DFT results

Within r²SCAN, Cu₂Ca₃O₄Cl₂ (No. 139) (-2.4% uniaxial strain along [001]) is found to have an avg. transverse strain εT of 0.263 %.
Within GGA-PBE, Ru₂Nb₃Ta₃C₄ (No. 164) (+2% uniaxial strain along [1-100]) is found to have an avg. transverse strain εT of -0.504 %.
Within GGA-PBE, TiZrHfN₃ (No. 156) (+1% uniaxial strain along [0001]) is found to have an avg. transverse strain εT of -0.301 %.
MoSi4C5 (P3m1) (+2.4% uniaxial strain along [11-20]) was studied in GGA-PBEsol, where its avg. transverse strain εT equals -0.507 %.
TiNbSr₂O₆ (No. 123) (-1% uniaxial strain along [001]) was studied in GGA-PBE, where its avg. transverse strain εT equals 0.212 %.
SnHfS₃Se (No. 156) (-1.2% uniaxial strain along [1-100]) was studied in rev-vdW-DF2, where its avg. transverse strain εT equals 0.280 %.
CoZnTe2 (R3m) (-1.5% uniaxial strain along [1-100]) was studied in GGA-PBEsol, where its avg. transverse strain εT equals 0.524 %.
Within GGA-PBE, CuNi₃ (No. 139) (+1.5% uniaxial strain along [110]) is found to have an avg. transverse strain εT of -0.463 %.
Within GGA-PBEsol, Ru3Ir2Co (P-3m1) (-0.75% uniaxial strain along [0001]) is found to have an avg. transverse strain εT of 0.135 %.
Within GGA-PBEsol, Cu2GaAlO4 (P-3m1) (-1% uniaxial strain along [0001]) is found to have an avg. transverse strain εT of 0.307 %.
Al₃AuCo (No. 156) (+1% uniaxial strain along [0001]) was studied in LDA, where its avg. transverse strain εT equals -0.241 %.
Within GGA-PBEsol, MnCoNi6 (P4/mmm) (-1% uniaxial strain along [001]) is found to have an avg. transverse strain εT of 0.380 %.
Within GGA-PBEsol, ordered Hf₀.₄Ti₀.₆N (No. 166) (-1% uniaxial strain along [0001]) is found to have an avg. transverse strain εT of 0.291 %.
Within GGA-PBEsol, ordered Hf₀.₅Ti₀.₅N (No. 123) (+1.6% uniaxial strain along [110]) is found to have an avg. transverse strain εT of -0.222 %.
Within PBE+D3(BJ), 1T-vanadium ditelluride (+1% uniaxial strain along [0001]) is found to have an avg. transverse strain εT of -0.228 %.
Within GGA-PBEsol, Zr₄CN₂ (No. 139) (+1% uniaxial strain along [110]) is found to have an avg. transverse strain εT of -0.316 %.
AlInZn₃O₆ (No. 160) (-1% uniaxial strain along [0001]) was studied in GGA-PBEsol, where its avg. transverse strain εT equals 0.325 %.
Within GGA-PBE, SnMnBa₂O₆ (No. 164) (+1% uniaxial strain along [0001]) is found to have an avg. transverse strain εT of -0.095 %.
Fe₂BaS₄ (No. 87) (-1.5% uniaxial strain along [001]) was studied in LDA, where its avg. transverse strain εT equals 0.287 %.
Al₃Zr₄C₆ (No. 194) (+2% uniaxial strain along [11-20]) was studied in r²SCAN, where its avg. transverse strain εT equals -0.400 %.
ordered Hf₀.₅Zr₀.₅O₂ (No. 115) (-1.6% uniaxial strain along [001]) was studied in GGA-PBE, where its avg. transverse strain εT equals 0.162 %.
Within r²SCAN, Hf₈N₅ (No. 115) (+3.6% uniaxial strain along [001]) is found to have an avg. transverse strain εT of -0.757 %.
Within rev-vdW-DF2, PbBeSTe (No. 160) (+2.4% uniaxial strain along [11-20]) is found to have an avg. transverse strain εT of -1.022 %.
WReS₂Se₂ (No. 187) (+2% uniaxial strain along [1-100]) was studied in PBE+D3(BJ), where its avg. transverse strain εT equals -0.414 %.
Within r²SCAN, Al₇Au₃Lu (No. 167) (+0.5% uniaxial strain along [11-20]) is found to have an avg. transverse strain εT of -0.138 %.
LaAgTa2O7 (I-4m2) (-1% uniaxial strain along [110]) was studied in GGA-PBEsol, where its avg. transverse strain εT equals 0.371 %.
Within PBE+D3(BJ), TaScSe₂Te₂ (No. 156) (-1% uniaxial strain along [11-20]) is found to have an avg. transverse strain εT of 0.260 %.
ordered PtS₁.₄Se₀.₆ (No. 156) (-0.8% uniaxial strain along [1-100]) was studied in rev-vdW-DF2, where its avg. transverse strain εT equals 0.448 %.
Sc₂O₂Te (No. 139) (-2% uniaxial strain along [001]) was studied in GGA-PBE, where its avg. transverse strain εT equals 0.309 %.
Mg2CdZnO4 (P4/mmm) (+1% uniaxial strain along [110]) was studied in GGA-PBE, where its avg. transverse strain εT equals -0.267 %.
Within rVV10, WNbS2Te2 (P3m1) (-3% uniaxial strain along [11-20]) is found to have an avg. transverse strain εT of 0.652 %.
GeSi₇C₇Sn (No. 156) (-1% uniaxial strain along [0001]) was studied in GGA-PBEsol, where its avg. transverse strain εT equals 0.229 %.